transition-state theory on ωB97M-V//r²SCAN+rVV10 predicts that (2,4-dimethylpentadienyl)(ethylcyclopentadienyl)ruthenium adsorbed on a full inhibitor layer of (dimethylamino)trimethylsilane (bound by SiMe3(NMe2) + H* → SiC3H9* + C2H7N; 0.7 per nm²) on methylated amorphous SiO2 (a model of SiOCH), with 2.8 Si-CH3 and 1.4 OH per nm² (1.45 nm² cell, gas at 10 Pa) (remark: not checked against measurements; one patch of a glass that a learned potential made; the slab may have a lower form; with estimated vibrations) has a lg θ_eq for molecular adsorption at 250 °C, with no reactions considered of -8.2.